First-principles data

r²SCAN run on PdCaSr3 [C2/m] finished: elastic constant (C46) = -0.1 GPa
r²SCAN run on NiSr2AsN [P4/mmm] finished: absorption of a small sphere in water (400 to 700 nm) = 28 μm²/μm³, absorption of a small sphere in water (700 to 1350 nm) = 2.7 μm²/μm³
r²SCAN run on AuGdBaS3 [Cmcm] finished: mean Bader basin volume (Ba) = 26.1 Å³, mean Bader basin volume (Gd) = 16.4 Å³, mean Bader basin volume (Au) = 22.2 Å³, mean Bader basin volume (S) = 27.6 Å³
r²SCAN run on FeScGe [Pnma] finished: net magnetic moment = 0.0 μB per atom
r²SCAN run on body-centered cubic Au finished: states at the Fermi level per eV per atom of its element (Au 5d) = 0.082
r²SCAN run on PdIrHf2 [Cmcm], Mössbauer signal from 193Ir nuclei finished: isomer shift against Ir metal (Ir) = 2.57 mm/s
r²SCAN run on Rh2Co3 [I4/mmm] finished: site moments (Rh) = 1.00 μB
r²SCAN run on BiMnMg14 [Amm2] finished: states at the Fermi level = 0.37 per eV per atom
r²SCAN run on ThNaCsF6 [P-3] finished: nearest neighbours (Na–F) = 2.27 Å, nearest neighbours (Th–F) = 2.29 Å, nearest neighbours (Cs–F) = 2.92 Å
r²SCAN run on MnCoPdGa [F-43m] finished: formation energy = -0.4 eV per atom
r2SCAN+U shifted to the HSE06 gap run on Ra2CuMnP4O14 [P1] finished: refractive index at 589 nm (at 6° from b) = 1.65, refractive index at 589 nm (perpendicular to the ab plane) = 1.69, refractive index at 589 nm (nearly perpendicular to the bc plane) = 1.74
r²SCAN run on Rh2Mg2La [P4/mbm] finished: volume = 19 Å³ per atom